DFT results

We ran r²SCAN on Cs2Nb2O7Sr (No. 12) and found that its Nb–O nearest-neighbor distance is 1.85 Å, its Sr–O nearest-neighbor distance is 2.76 Å and its Cs–O nearest-neighbor distance is 2.90 Å.
We ran r²SCAN on AlCsF6K2 (No. 14) and found that its Al–F nearest-neighbor distance is 1.81 Å, its K–F nearest-neighbor distance is 2.60 Å and its Cs–F nearest-neighbor distance is 2.80 Å.
We ran r²SCAN+rVV10 on C24H30Cl2N2O6 (No. 2) and found that its H–N nearest-neighbor distance is 1.01 Å, its H–O nearest-neighbor distance is 1.02 Å, its C–H nearest-neighbor distance is 1.08 Å, its C–O nearest-neighbor distance is 1.23 Å, its shortest C–C distance is 1.39 Å and its C–Cl nearest-neighbor distance is 1.74 Å.
We ran r²SCAN on Pd3Pt2 (No. 139) and found that its shortest Pd–Pd distance is 2.77 Å and its shortest Pt–Pt distance is 2.77 Å.